DFT results

compound, symmetry, case, theory, largest local magnetic moment (spin contribution) [Bohr magnetons]
Cu5W, "R32, No. 155", lattice fixed to that of WPt5, vdW-DF-cx, 0.002